| compound | space group | method | refractive index for light polarized at θ = 21° from z and φ = 0° from x | n (E ∥ b) | refractive index for light polarized at θ = 69° from z and φ = 180° from x |
|---|---|---|---|---|---|
| AgC5O3NH4S | C2 | r2SCAN meta-GGA | 1.650 | 1.767 | 1.937 |